compound; system; method; remark; est. post-escape outward K.E. of SiF(NH)(NH2) (recoil energy 13.35 eV) [eV]
β-Si3N4(0001) with 6.0 NH2 and 6.0 NH per nm², after adding 0.7 HF per nm²; recoil ejection of SiF(NH2) from the surface, center-of-mass impulse on SiF(NH2) along the outward normal, with its Si atom 1.57 Å below the highest atom and 2 Si-N bonds to the substrate, cell area 1.50 nm², T = 0 K; r2SCAN molecular dynamics; "not checked against measurements; may be off, as the trajectory didn't conserve energy well"; 0.28